Within hybrid DFT (HSE06), Sn on the Mg site (Sn_Mg) in MgAl₂O₄ spinel in Fd3̄m is found to have a distance from the Sn atom to its nearest neighbour, O (charge +2) of 1.92 Å, a displacement of the Sn atom from the lattice site (charge +2) of 0.00 Å, a distance from the Sn atom to its nearest neighbour, O (charge +1) of 2.03 Å and a displacement of the Sn atom from the lattice site (charge +1) of 0.00 Å.